First-principles data

Formula & Symmetry & Case & Functional & Remark & Volume change per La atom (from the pure host) [Å³] \\
\hline
Mo & Im-3m & periodically ordered alloy containing 1 La_Mo per 16 Mo lattice sites, neutral Mo15La supercell, space group Pm-3m & r²SCAN & good to about 1 Å³ & 8.3 \\